r2SCAN meta-GGA gives Pd2Ag4Au5 (C2/m) a reflectance (450 nm) of 53 %, a reflectance (550 nm) of 60 %, a reflectance (633 nm) of 67 % and a reflectance (650 nm) of 68 %.

r2SCAN meta-GGA gives Ag3SbS3 (P21/c) a bulk over shear modulus of 2.87, a longitudinal sound speed of 2.73 km/s, a transverse sound speed of 1.33 km/s, a mean sound speed of 1.50 km/s, a Debye temperature of 159 K and a minimum lattice thermal conductivity of 0.38 W/(m K).

r2SCAN meta-GGA predicts that MnPdPt2 (P4/mmm) has a nearest neighbours (Mn–Pt) of 2.69 Å and a nearest neighbours (Pd–Pd) of 2.77 Å.

r2SCAN meta-GGA predicts that TiRh4Zn3 (P4/mmm) has a states at the Fermi level of 0.34 per eV per atom.